Simulation summary

three-step thermal ALD of Ni on the Ni(111) surface with sequential Ni(CH$_2$CHCH$_2$)$_2$, HI and H$_2$ exposures (doses: 10 Pa for 2 s then 100 Pa for 10 s then 100 Pa for 10 s, with 5 s purges) was studied in a mean-field microkinetic model on r²SCAN+rVV10//rev-vdW-DF2 (worse than guessing on published processes) (remark: this model missed its lab check; the model has no sink for the precursor's carbon, so any that stays limits growth; self-limited growth), where its net Ni growth per cycle (200 °C) equals 1.8 atoms/nm² and its net Ni growth per cycle (300 °C) equals 2.4 atoms/nm².